At the r2SCAN with semicore states level, a Zn atom (bonded to 4 O at 1.95 to 2.00 Å) in amorphous Ga-Zn oxide (Ga:Zn = 1:5) (defect-free, quenched sample 6) (remark: such values missed their lab check; a learned potential made the glass) shows a zinc-67 quadrupolar coupling C_Q of 16.8 MHz.
According to HSE06 on r2SCAN geometries, a Zn atom (bonded to 5 O; 3.96 Å from the defect) at interstitial H (charge +1; as a hydroxyl; nearest metals Zn at 2.4 Å, Zn at 2.4 Å, Zn at 2.5 Å, Zn at 2.5 Å and In at 3.0 Å) in amorphous indium zinc oxide with an atomic In:Zn ratio of 1:3 (remark: such values missed their lab check; a learned potential made the glass; includes a lasting rearrangement of the glass) has a zinc-67 quadrupolar coupling C_Q of 28.1 MHz.
According to HSE06 on r2SCAN geometries, a Zn atom (bonded to 4 O; 2.10 Å from the defect) at an O vacancy (charge +2; the missing O was bonded to 2 Ga and 2 Zn; nearest metals Zn at 2.1 Å, Ga at 2.5 Å, Zn at 2.5 Å, Ga at 3.3 Å and Ga at 3.3 Å) in a-In–Ga–Zn–O with cation ratio In:Ga:Zn = 1:3:6 (remark: such values missed their lab check; a learned potential made the glass; includes a lasting rearrangement of the glass; the sign means little, as η is near 1) has a zinc-67 quadrupolar coupling C_Q of -24.6 MHz.
At the r2SCAN meta-GGA level, a Zn atom (bonded to 5 O; 3.80 Å from the defect) at an O vacancy holding one H (charge -1; as H on metal; the missing O was bonded to 1 In, 1 Ga and 1 Zn; nearest metals Zn at 1.7 Å, Ga at 1.7 Å, In at 2.3 Å, In at 2.8 Å and Zn at 3.2 Å) in amorphous In-Ga-Zn oxide (In:Ga:Zn = 2:1:3) (remark: such values missed their lab check; a learned potential made the glass; it may ionize in a larger cell; metals trap two of the electrons, and in HSE06 such forms are almost never as stable as charge +1; the sign means little, as η is near 1) shows a zinc-67 quadrupolar coupling C_Q of -6.2 MHz and a quadrupole asymmetry parameter η of 0.96.
According to r2SCAN meta-GGA, a Zn atom (bonded to 4 O; 3.81 Å from the defect) at an O vacancy holding one H (charge +1; as H on metal; the missing O was bonded to 2 In and 1 Zn; nearest metals Zn at 2.0 Å, In at 2.1 Å, In at 2.5 Å, Zn at 2.8 Å and Zn at 3.2 Å) in amorphous In-Zn oxide (In:Zn = 1:5) (remark: such values missed their lab check; a learned potential made the glass; the sign means little, as η is near 1) has a zinc-67 quadrupolar coupling C_Q of -24.5 MHz and a quadrupole asymmetry parameter η of 0.96.
At the r2SCAN meta-GGA level, a Zn atom (bonded to 4 O; 3.91 Å from the defect) at interstitial H (charge +1; as a hydroxyl; nearest metals Ga at 2.4 Å, Zn at 2.6 Å, Ga at 3.2 Å, Zn at 3.4 Å and Zn at 3.6 Å) in amorphous gallium zinc oxide with an atomic Ga:Zn ratio of 1:1 (remark: such values missed their lab check; a learned potential made the glass; includes a lasting rearrangement of the glass) shows a zinc-67 quadrupolar coupling C_Q of -20.3 MHz and a quadrupole asymmetry parameter η of 0.45.
At the HSE06 on r2SCAN geometries level, a Zn atom (bonded to 4 O; to 5 O without the defect; 3.94 Å from the defect) at interstitial H (charge +1; as a hydroxyl; nearest metals Ga at 2.4 Å, Zn at 2.5 Å, Zn at 2.5 Å, Zn at 2.7 Å and Zn at 2.7 Å) in amorphous gallium zinc oxide with an atomic Ga:Zn ratio of 1:2 (remark: such values missed their lab check; a learned potential made the glass; includes a lasting rearrangement of the glass) shows a zinc-67 quadrupolar coupling C_Q of -16.1 MHz.
According to HSE06 on r2SCAN geometries, a Zn atom (bonded to 4 O; 2.35 Å from the defect) at interstitial H (charge +1; as a hydroxyl; nearest metals Zn at 2.4 Å, Ga at 2.4 Å, In at 2.6 Å, In at 2.6 Å and In at 2.7 Å) in amorphous In-Ga-Zn oxide (In:Ga:Zn = 1:2:1) (remark: such values missed their lab check; a learned potential made the glass) has a zinc-67 quadrupolar coupling C_Q of 25.1 MHz.